Compound; Space group; Theory; Optical dielectric constant (real part, 633 nm); Imaginary part of the dielectric constant at a wavelength of 633 nm
La4YAg; P4/mmm; DFT-r2SCAN; -8.6; 21